DFT results

formula; case; functional; remark; energy change on ligand uptake [eV]
ZnF2(101); reaction Zn* + F* + SiCl4(g) → ZnCl* + SiFCl3(g) at a top Zn atom (originally bonded to 5 F), 1.32 nm² cell; RPBE//r2SCAN+rVV10; not checked against measurements; -0.70
m-ZrO2(-111), clean surface; reaction Zr(acnac)* + Hacnac(g) → Zr(acnac)2* + H* (on O) (acnac = 4-iminopent-2-en-2-olate) at a top Zr atom (originally bonded to 6 O), 1.33 nm² cell; RPBE//r2SCAN+rVV10; "not checked against measurements; a state may be metastable"; 0.07
non-crystalline HfOF2; reaction Hf(acac)3* + F* + Hacac(g) → Hf(acac)4* + HF(g) at a top Hf atom (originally bonded to 6 F), 1.39 nm² cell; r2SCAN+rVV10; "not checked against measurements; a state may be metastable; crowded by its periodic images; one site of one small amorphous model"; 0.68
BaF2(111); reaction Ba* + F* + C2H6(g) → Ba(C2H5)* + HF(g) at a top Ba atom (originally bonded to 7 F), 1.48 nm² cell; rev-vdW-DF2//r2SCAN+rVV10; not checked against measurements; 3.22